Simulation summary

PBEsol predicts that hexagonal Ca2Zn2SiGe [P-6m2, no. 187] has a lattice constant a of 4.217 Å, a lattice constant c of 8.043 Å, a density of 4.178 g/cm³ and a mean distance to the nearest neighbour of 2.673 Å. r²SCAN predicts that zinc-blende beryllium monosulfide [F-43m, no. 216] (-1% biaxial strain in the (111) plane) has a lattice constant a of 4.846 Å, a density of 2.397 g/cm³, a mean distance to the nearest neighbour of 2.095 Å, a shortest distance from S to its first shell of neighbours of 2.095 Å, a longest distance from S to its first shell of neighbours of 2.110 Å and a strain normal to the (111) plane of 0.372 %. When unstrained BeS (cubic, F-43m) is measured, the density is 2.36 g/cm³ (298 K). When unstrained BeS (sphalerite, F-43m) is measured, a = 4.86 Å (powder). HSE06 gives beta-bismuth tetratitanate a lattice constant a of 14.71 Å, a lattice constant b of 3.760 Å, a lattice constant c of 10.16 Å, a density of 6.326 g/cm³, a mean distance to the nearest neighbour of 1.933 Å and a β of the conventional cell of 132.8 °. In experiments on Bi2Ti4O11 (C2/c), the density is 6.1 g/cm³ (single crystal, pycnometric). r²SCAN predicts that trigonal MgLaNi2P2 [P-3m1, no. 164] (-1% biaxial strain in the (11-20) plane) has a lattice constant a of 3.950 Å, a lattice constant c of 6.957 Å, a density of 5.999 g/cm³, a mean distance to the nearest neighbour of 2.459 Å, a shortest distance from La to its first shell of neighbours of 3.019 Å and a longest distance from La to its first shell of neighbours of 3.479 Å.